1. Ca4RhAg3 (space group R-3m), (10-10) surface, 4.4 Å film: HSEsol (remark: doubtful: it includes the strain energy of another functional's geometry) specific surface energy 0.72 J/m2
2. PtCu2Al (space group C2/m): HSE03 DOS near E_F (about ±0.4 eV) 0.247 states/eV per atom
3. In5Ga2AsSb6 (space group Cm), Pb_Ga (next to 1 As and 3 Sb), 1 in 6: PBEsol (remark: doubtful) substitution energy 0.72 eV
4. Ga4AlBN4BiSb (space group Cm): r2SCAN+SOC (remark: doubtful: the cell and its end members may not have kept one structure) mixing energy relative to Ga4AlBN4Sb2 and Ga4AlBN4Bi2 in the Cm structure 28.46 meV/atom
5. MgTi2Mo, thin film exposing the (110) face, about 9 Å thick (on the ordered crystal's own axes), with Ag for the outermost Mg: r2SCAN electron work function 4.24 eV
6. FrPbSb (110) surface (space group C2/m), 8.6 Å film: HISS calculated energy gap 0.82 eV
7. Y2Pt3PdCd2 (space group Cm): HSE06 calculated energy gap 0.00 eV
8. Co3NiCu3 (space group I4mm): PBEsol net spin moment 0.73 μB per atom